{"formula": "L12 Pt3Ag", "sg": "Pm-3m", "case": "(311) surface plane, 7.1 Å thin film", "xc": "DFT-HSE06", "computed bandgap energy [eV]": 0.00}
{"formula": "Ti5O2", "sg": "C2/c", "case": "(001) surface, 13.4 Å film", "xc": "DFT-HSE06", "computed bandgap energy [eV]": 0.00}
{"formula": "PdAgSn4", "sg": "P4/mmm", "case": "(101) surface plane, 7.6 Å thin film", "xc": "rev-vdW-DF2", "computed bandgap energy [eV]": 0.00}
{"formula": "MnFe2Ni2", "sg": "P4/mmm", "xc": "DFT-HSE06", "computed bandgap energy [eV]": 0.00}
{"formula": "PdCu3", "sg": "P6_3/mmc", "case": "(10-10) surface plane, 9.0 Å thin film", "xc": "DFT-HSE06", "computed bandgap energy [eV]": 0.00, "lab value": "bulk PdCu3 (Fm-3m): band gap 0 eV (a metal, no gap)"}
{"formula": "Ga3N2P", "sg": "P31m", "xc": "DFT-HSE06", "computed bandgap energy [eV]": 1.16}
{"formula": "SrPo (strontium polonide)", "sg": "Fm-3m", "xc": "HSE12s", "computed bandgap energy [eV]": 2.18}
{"formula": "honeycomb layered Na3SbCo2O6", "case": "(010) surface plane, 9.1 Å thin film", "xc": "DFT-r2SCAN", "computed bandgap energy [eV]": 1.27}
{"formula": "Nb3W3Mo2", "sg": "Immm", "case": "(100) surface plane, 9.0 Å thin film", "xc": "HSE12", "computed bandgap energy [eV]": 0.00}
{"formula": "Ni5AlSe2", "sg": "I4/mmm", "case": "2D sheet, 3L", "xc": "HISS", "computed bandgap energy [eV]": 0.00}
{"formula": "Sn4GeS4Se6", "sg": "Cm", "case": "sheet, 1 layer", "xc": "HISS", "computed bandgap energy [eV]": 1.57}
{"formula": "SnHg3Se4", "sg": "I-42m", "xc": "CAM-B3LYP", "computed bandgap energy [eV]": 3.06}
{"formula": "RbNaHg2Br6", "sg": "R-3", "case": "(11-20) surface plane, 3.6 Å thin film", "xc": "vdW-DF2", "remark": "doubtful: the cells may differ in a second way, such as a distortion that only some of them made, so their differences needn't come from the stated change", "computed bandgap energy [eV]": 2.71}
{"formula": "ScAgTiSeS3", "sg": "C2/m", "xc": "optB88-vdW", "computed bandgap energy [eV]": 0.00}
{"formula": "La2Sc2Ge2N", "sg": "I4/mmm", "case": "(100) surface, 4.4 Å film", "xc": "DFT-r2SCAN", "computed bandgap energy [eV]": 0.00}
{"formula": "HfZr2TiS6O2", "sg": "C2", "xc": "CAM-B3LYP", "computed bandgap energy [eV]": 4.20}
{"formula": "ordered SnS0.5Te0.5", "sg": "Pmc2_1", "xc": "HISS", "computed bandgap energy [eV]": 0.68}
{"formula": "MgAc2O4", "sg": "I4/mmm", "case": "(100) surface plane, 9.8 Å thin film", "xc": "DFT-r2SCAN", "computed bandgap energy [eV]": 2.45}
{"formula": "CsInVCl6", "sg": "P312", "case": "(11-20) surface plane, 13.0 Å thin film", "xc": "PBEsol+DMFT", "remark": "not the ground state", "computed bandgap energy [eV]": 2.42}
{"formula": "HfTe", "sg": "P-6m2", "case": "(11-20) surface plane, 7.4 Å thin film", "xc": "WC+SOC", "remark": "doubtful: the gap is so narrow that the bands may be crossed or inverted", "computed bandgap energy [eV]": 0.06}
{"formula": "CeRu4Sn6", "sg": "I-42m", "xc": "DFT-HSE06", "computed bandgap energy [eV]": 0.23}
{"formula": "Ru2Pt2CuAgAl12", "sg": "I4mm", "xc": "PBEsol+DMFT", "computed bandgap energy [eV]": 0.00}
{"formula": "ZrCr2Al4", "sg": "I4/mmm", "case": "(101) surface, 11.8 Å film", "xc": "DFT-PBEsol", "computed bandgap energy [eV]": 0.00}
{"formula": "NaBH3", "sg": "P-1", "case": "(110) surface plane, 11.2 Å thin film", "xc": "HISS", "computed bandgap energy [eV]": 5.59}